We ran (RPA+rSE)@PBEsol//r2SCAN+rVV10 on the reaction HF(g) → HF(surface, split or whole) on 4H-SiC(000$\bar{1}$) with one H on each top C atom, after adsorbing 4.1 HF per nm² (0.98 nm² cell) (remark: r2SCAN+rVV10 missed its lab check on metals; a rebuilt layer, which a real surface needn't reach; on the hexagonally stacked one of this polytype's two terraces) and found that its average ΔE of reaction over the coverage range from zero to the present coverage is -1.23 eV. When the reaction H2O(g) → O(surface) + H2(g) on O-covered Ta(110) at a coverage of 13.0 O atoms/nm², starting from the clean surface (0.92 nm² cell) is calculated with rev-vdW-DF2//r2SCAN+rVV10 (remark: r2SCAN+rVV10 missed its lab check), the average ΔE of reaction over the coverage range from zero to the present coverage is -2.27 eV. We ran rev-vdW-DF2//r2SCAN+rVV10 on the reaction HCl(g) → HCl(surface, split or whole) on H-passivated Ge(110) slab, one H per top Ge atom, with 4.4 HCl per square nanometre adsorbed on it (1.36 nm² cell) (remark: r2SCAN+rVV10 missed its lab check on metals; a rebuilt layer, which a real surface needn't reach) and found that its average ΔE of reaction over the coverage range from zero to the present coverage is -0.23 eV and its average reaction energy from 2.9 per nm² to this coverage is -0.20 eV. When the reaction HF(g) → HF(surface, split or whole) on rearranged configuration of F-bearing a-HfO$_{2}$ after HF adsorption at 6.7 molecules/nm² (1.20 nm² cell) is calculated with RPBE//r2SCAN+rVV10 (remark: not checked against measurements; a rebuilt layer, which a real surface needn't reach; one patch of a glass that a learned potential made), the average reaction energy from 5.0 per nm² to this coverage is -0.57 eV. We ran rev-vdW-DF2//r2SCAN+rVV10 on the reaction 1/2 Br2(g) → Br(surface) on initially bare W(110), after adsorbing 4.7 Br per nm² (0.85 nm² cell) (remark: r2SCAN+rVV10 missed its lab check) and found that its average ΔE of reaction over the coverage range from zero to the present coverage is -2.63 eV and its average reaction energy from 3.5 per nm² to this coverage is -2.61 eV. When the reaction N(surface) + 3/2 Br2(g) → 3 Br(surface) + 1/2 N2(g) on β-Si$_{3}$N$_{4}$(10$\bar{1}$0) after N → 3 Br substitution at 1.5 sites/nm² on the clean surface (1.32 nm² cell) is calculated with HSE06//r2SCAN+rVV10 (remark: not checked against measurements; a rebuilt layer, which a real surface needn't reach), the average ΔE of reaction over the coverage range from zero to the present coverage is -5.69 eV. When the reaction O(g) → O(surface) on initially bare Ir(100), after adsorbing 20.4 O per nm² (1.18 nm² cell) is calculated with r2SCAN+rVV10 (remark: this method missed its lab check; a rebuilt layer, which a real surface needn't reach; r2SCAN+rVV10's magnetism here may be an artefact; this coverage is unstable against its neighbours, or a lower structure was missed), the average ΔE of reaction over the coverage range from zero to the present coverage is -4.25 eV. When the reaction HF(g) → HF(surface, split or whole) on fluorinated MgO(111) (13.1 nm⁻² bridging F) after adsorption of 8.7 nm⁻² HF (0.92 nm² cell) is calculated with RPBE//r2SCAN+rVV10 (remark: not checked against measurements; a rebuilt layer, which a real surface needn't reach), the average ΔE of reaction over the coverage range from zero to the present coverage is -1.16 eV and the average reaction energy from 6.6 per nm² to this coverage is -1.50 eV. When the reaction HF(g) → F(surface) + 1/2 H2(g) on clean GaAs(110) surface after uptake of 11.8 F atoms/nm² (1.35 nm² cell) is calculated with HSE06//r2SCAN+rVV10 (remark: r2SCAN+rVV10 missed its lab check on metals; a rebuilt layer, which a real surface needn't reach), the average ΔE of reaction over the coverage range from zero to the present coverage is -0.43 eV. When the reaction F(g) → F(surface) on clean ZrN(100) surface after uptake of 19.1 F atoms/nm² (0.84 nm² cell) is calculated with RPBE//r2SCAN+rVV10 (remark: not checked against measurements; a rebuilt layer, which a real surface needn't reach; the slab may be too thin), the average ΔE of reaction over the coverage range from zero to the present coverage is -4.89 eV. When the reaction O(surface) + 2 HF(g) → 2 F(surface) + H2O(g) on initially bare m-WO$_{3}$(001) at an oxygen replacement density of 3.7 nm⁻², with 2 F taking the place of each O (1.08 nm² cell) is calculated with RPBE//r2SCAN+rVV10 (remark: not checked against measurements; a rebuilt layer, which a real surface needn't reach), the average ΔE of reaction over the coverage range from zero to the present coverage is -0.16 eV and the average reaction energy from 2.8 per nm² to this coverage is -0.15 eV. We ran r2SCAN+rVV10 on the reaction HCl(g) → HCl(surface, split or whole) on GaN(10$\bar{1}$0):NH$_{2}$,H (one NH$_{2}$ per top Ga, one H per top N) + 6.1 HCl nm⁻² (0.99 nm² cell) (remark: not checked against measurements) and found that its average ΔE of reaction over the coverage range from zero to the present coverage is -1.53 eV and its average reaction energy from 4.1 per nm² to this coverage is -1.08 eV. We ran rev-vdW-DF2//r2SCAN+rVV10 on the reaction H(g) → H(surface) on initially bare Rh(100), after adsorbing 10.5 H per nm² (1.15 nm² cell) (remark: r2SCAN+rVV10 missed its lab check; r2SCAN+rVV10's magnetism here may be an artefact) and found that its average ΔE of reaction over the coverage range from zero to the present coverage is -2.93 eV. We ran HSE06//r2SCAN+rVV10 on the reaction O(surface) + F2(g) → 2 F(surface) + 1/2 O2(g) on rearranged form of fluorinated hexagonal La2O3(0001), with F, after replacing 0.8 O per nm² by 2 F each (1.20 nm² cell) (remark: not checked against measurements) and found that its average ΔE of reaction over the coverage range from zero to the present coverage is -4.74 eV. We ran RPBE//r2SCAN+rVV10 on the reaction F(g) → F(surface) on F-adsorbed Si(111) (θ = 10.4 F/nm², clean starting surface: 2×2 with adatoms and rest atoms) (1.53 nm² cell) (remark: r2SCAN+rVV10 missed its lab check on metals; a rebuilt layer, which a real surface needn't reach) and found that its average ΔE of reaction over the coverage range from zero to the present coverage is -5.19 eV. When the reaction O(surface) + 2 HCl(g) → 2 Cl(surface) + H2O(g) on initially bare α-Al2O3(1-102), after replacing 6.6 O per nm² by 2 Cl each (1.22 nm² cell) is calculated with RPA@PBEsol//r2SCAN+rVV10 (remark: not checked against measurements; a rebuilt layer, which a real surface needn't reach), the average ΔE of reaction over the coverage range from zero to the present coverage is -0.48 eV. We ran RPBE//r2SCAN+rVV10 on the reaction HF(g) → F(surface) + 1/2 H2(g) on initially bare Ag(100), after adsorbing 9.0 F per nm² (1.33 nm² cell) (remark: r2SCAN+rVV10 missed its lab check) and found that its average ΔE of reaction over the coverage range from zero to the present coverage is 0.63 eV. We ran rev-vdW-DF2//r2SCAN+rVV10 on the reaction H2S(g) → S(surface) + H2(g) on S-covered Nb(110) at a coverage of 3.3 S atoms/nm², starting from the clean surface (0.92 nm² cell) (remark: r2SCAN+rVV10 missed its lab check) and found that its average ΔE of reaction over the coverage range from zero to the present coverage is -3.38 eV. We ran r2SCAN+rVV10 on the reaction HCl(g) → Cl(surface) + 1/2 H2(g) on initially bare Ru(10-10), after adsorbing 8.7 Cl per nm² (0.92 nm² cell) (remark: this method missed its lab check; r2SCAN+rVV10's magnetism here may be an artefact) and found that its average ΔE of reaction over the coverage range from zero to the present coverage is -1.64 eV. When the reaction 1/2 Br2(g) → Br(surface) on rearranged form of bare C54-TiSi2(001), after adsorbing 15.3 Br per nm² (1.57 nm² cell) is calculated with RPBE//r2SCAN+rVV10 (remark: not checked against measurements; a lower structure may exist; a rebuilt layer, which a real surface needn't reach; r2SCAN+rVV10's magnetism here may be an artefact), the average ΔE of reaction over the coverage range from zero to the present coverage is -1.11 eV and the average reaction energy from 11.5 per nm² to this coverage is -0.62 eV. When the reaction 1/2 Cl2(g) → Cl(surface) on 3.3 Cl atoms nm⁻² on initially bare Si$_{0.5}$Ge$_{0.5}$(100) with p(2×2) buckled dimers (1.23 nm² cell) is calculated with HSE06//r2SCAN+rVV10 (remark: r2SCAN+rVV10 missed its lab check on metals; one random arrangement of the alloy), the average ΔE of reaction over the coverage range from zero to the present coverage is -2.44 eV and the average reaction energy from 1.6 per nm² to this coverage is -2.50 eV. When the reaction HCl(g) → HCl(surface, split or whole) on HCl-adsorbed Cu$_{2}$O(111) (surface density 9.7 HCl nm⁻², no preadsorbed species) (1.24 nm² cell) is calculated with (RPA+rSE)@PBEsol//r2SCAN+rVV10 (remark: not checked against measurements; a rebuilt layer, which a real surface needn't reach), the average ΔE of reaction over the coverage range from zero to the present coverage is -1.37 eV. We ran RPBE//r2SCAN+rVV10 on the reaction HF(g) → F(surface) + 1/2 H2(g) on clean HfN(100) surface after uptake of 7.4 F atoms/nm² (0.81 nm² cell) (remark: not checked against measurements; r2SCAN+rVV10's magnetism here may be an artefact) and found that its average ΔE of reaction over the coverage range from zero to the present coverage is -2.05 eV. We ran r2SCAN+rVV10 on the reaction H2S(g) → S(surface) + H2(g) on initially bare NiSi(010), in the setting Pnma, whose b is the shortest axis, after adsorbing 14.2 S per nm² (1.13 nm² cell) (remark: not checked against measurements; a rebuilt layer, which a real surface needn't reach; the starting surface has a lower form) and found that its average ΔE of reaction over the coverage range from zero to the present coverage is -1.13 eV.